DD-PBE0 on HSE06 geometries gives a complex of aluminum incorporated on the lanthanum sublattice and aluminum incorporated on the lanthanum sublattice (AlLa–AlLa) in hexagonal La2O3 [P-3m1] (charge +1, spin 1/2, about C1 symmetry, nucleus: La with 7 O at 2.35 to 2.88 Å, 2.75 Å from the atom with the most spin, mean of 2 alike) (remark: the isotropic part lacks core polarization) a ¹³⁹La Fermi contact hyperfine coupling of -14.5 MHz and a lanthanum-139 axial hyperfine parameter b (with A∥ = a + 2b) of -0.98 MHz.